Computed values

| formula | space group | theory | result |
|---|---|---|---|
| rubidium manganese selenide (Rb$_{3}$Mn$_{2}$Se$_{4}$) | C2/c, No. 15 | r2SCAN+rVV10 | largest spin moment within a sphere 3.99 μB; best other order less best altermagnet -137 meV per magnetic atom |
| natrochalcite (Cu$_{2}$NaH$_{3}$S$_{2}$O$_{10}$) | - | r2SCAN+U | largest spin moment within a sphere 0.75 μB; mean spin splitting in the top 1 eV of filled states 0.037 eV; mean spin splitting in the bottom 1 eV of empty states 0.023 eV; best other order less best altermagnet 0.0 meV per magnetic atom |
| gadolinium sulfide (GdS$_{2}$) | P2$_{1}$/c, No. 14 | r²SCAN | largest spin moment within a sphere 6.98 μB; best other order less best altermagnet -1.0 meV per magnetic atom |
| titanium chromium silicide (TiCrSi) | Pnma, No. 62 | r²SCAN | largest spin moment within a sphere 2.14 μB |